Task: estimate the LAK on r2SCAN geometries result for an O atom (bonded to 3 Ga at 1.84 to 1.94 Å) (the highest in coupling of 3 such) in a-Ga₂O₃ (pristine structure from quench run 7) (remark: such values missed their lab check; a learned potential made the glass).
Answer: NQCC C_Q for ¹⁷O 6.51 MHz

Q: What does LAK on r2SCAN geometries give for an O atom (bonded to 4 In at 2.13 to 2.31 Å) in In-Ga-Zn oxide (amorphous, 10:1:1 metal atomic ratio) (pristine structure from quench run 6) (remark: such values missed their lab check; a learned potential made the glass)?
A: The NQCC C_Q for ¹⁷O is -1.65 MHz.

Task: estimate the HSE06 on r2SCAN geometries result for an O atom (bonded to 2 Ga and 2 Zn; to 2 Ga and 1 Zn without the defect; 3.00 Å from the defect) at interstitial H (charge -1; as H on metal; nearest metals Ga at 1.6 Å, Ga at 2.7 Å, Zn at 2.8 Å, Zn at 3.0 Å and Ga at 3.0 Å) in amorphous ternary oxide containing gallium and zinc in a mole ratio of 2 to 1 (remark: such values missed their lab check; a learned potential made the glass; usually not the lowest form at this charge; includes a lasting rearrangement of the glass).
Answer: NQCC C_Q for ¹⁷O -2.21 MHz

Q: What does LAK on r2SCAN geometries give for an O atom (bonded to 2 In and 1 Ga; 2.69 Å from the defect) at interstitial H (charge -1; as H on metal; nearest metals In at 1.8 Å, In at 2.2 Å, In at 2.5 Å, Ga at 3.0 Å and Ga at 3.2 Å) in amorphous ternary oxide containing indium and gallium in a mole ratio of 1 to 1 (remark: such values missed their lab check; a learned potential made the glass; usually not the lowest form at this charge)?
A: The NQCC C_Q for ¹⁷O is -2.93 MHz.

Q: What does LAK on r2SCAN geometries give for an O atom (bonded to 2 In and 1 Ga; 3.01 Å from the defect) at an O vacancy with one H 3.5 Å away (charge -1; as H on metal; the missing O was bonded to 1 Ga and 3 Zn; the metals nearest to the vacant site are Zn at 1.5 Å, Ga at 1.7 Å, Zn at 2.0 Å, In at 3.3 Å and Ga at 3.5 Å) in In-Ga-Zn oxide (amorphous, 3:2:1 metal atomic ratio) (remark: such values missed their lab check; a learned potential made the glass; metals trap two of the electrons, and in HSE06 such forms are almost never as stable as charge +1)?
A: The NQCC C_Q for ¹⁷O is 4.73 MHz.

Q: What does LAK on r2SCAN geometries give for an O atom (bonded to 2 In and 2 Zn; 3.30 Å from the defect) at an O vacancy holding one H (charge +1; as H on metal; the missing O was bonded to 3 In; nearest metals In at 2.1 Å, In at 2.2 Å, In at 2.5 Å, Zn at 3.1 Å and Zn at 3.1 Å) in amorphous ternary oxide containing indium and zinc in a mole ratio of 2 to 1 (remark: such values missed their lab check; a learned potential made the glass)?
A: The NQCC C_Q for ¹⁷O is -2.14 MHz.

Q: What does LAK on r2SCAN geometries give for an O atom (bonded to 1 In and 3 Zn; 3.11 Å from the defect) at an O vacancy holding one H (charge +1; as H on metal; the missing O was bonded to 4 Zn; nearest metals Zn at 1.9 Å, Zn at 2.0 Å, Zn at 2.1 Å, Zn at 2.7 Å and Zn at 3.4 Å) in amorphous ternary oxide containing indium and zinc in a mole ratio of 1 to 3 (remark: such values missed their lab check; a learned potential made the glass)?
A: The NQCC C_Q for ¹⁷O is -3.06 MHz.

Q: What does r²SCAN give for an O atom (bonded to 3 In and 1 Ga; 2.66 Å from the defect) at an O vacancy (charge +2; the missing O was bonded to 2 In and 2 Ga; nearest metals Ga at 2.4 Å, In at 2.5 Å, Ga at 2.6 Å, In at 2.9 Å and In at 3.6 Å) in In-Ga-Zn oxide (amorphous, 2:3:1 metal atomic ratio) (remark: such values missed their lab check; a learned potential made the glass)?
A: The NQCC C_Q for ¹⁷O is -1.78 MHz and the quadrupolar asymmetry is 0.44.

Task: estimate the LAK on r2SCAN geometries result for an O atom (bonded to 4 Ga; 3.08 Å from the defect) at an O vacancy holding one H (charge -1; as H on metal; the missing O was bonded to 3 Ga; nearest metals Ga at 1.6 Å, Ga at 1.7 Å, Ga at 2.1 Å, Ga at 3.2 Å and Ga at 3.6 Å) in amorphous ternary oxide containing gallium and zinc in a mole ratio of 5 to 1 (remark: such values missed their lab check; a learned potential made the glass; metals trap two of the electrons; the sign means little, as η is near 1).
Answer: NQCC C_Q for ¹⁷O -2.03 MHz

Task: estimate the r²SCAN result for an O atom (bonded to 2 In and 2 Zn; 3.97 Å from the defect) at an O vacancy holding two H (charge 0; as two H on metals; the missing O was bonded to 3 In; nearest metals In at 1.9 Å, In at 2.3 Å, In at 2.4 Å, Zn at 3.2 Å and Zn at 3.3 Å) in amorphous ternary oxide containing indium and zinc in a mole ratio of 1 to 1 (remark: such values missed their lab check; a learned potential made the glass; includes a lasting rearrangement of the glass).
Answer: NQCC C_Q for ¹⁷O 3.38 MHz and quadrupolar asymmetry 0.48

Task: estimate the r²SCAN result for an O atom (bonded to 1 Ga and 3 Zn; 2.88 Å from the defect) at an O vacancy (charge +2; the missing O was bonded to 1 Ga and 3 Zn; nearest metals Zn at 2.5 Å, Zn at 2.7 Å, Zn at 2.8 Å, Zn at 2.9 Å and Ga at 3.0 Å) in amorphous Ga-Zn oxide (Ga:Zn = 1:2) (remark: such values missed their lab check; a learned potential made the glass; includes a lasting rearrangement of the glass).
Answer: NQCC C_Q for ¹⁷O 3.49 MHz and quadrupolar asymmetry 0.74

Task: estimate the LAK on r2SCAN geometries result for an O atom (bonded to 2 In and 1 Zn at 1.97 to 2.15 Å) in In-Ga-Zn oxide (amorphous, 2:1:3 metal atomic ratio) (pristine structure from quench run 4) (remark: such values missed their lab check; a learned potential made the glass).
Answer: NQCC C_Q for ¹⁷O 2.76 MHz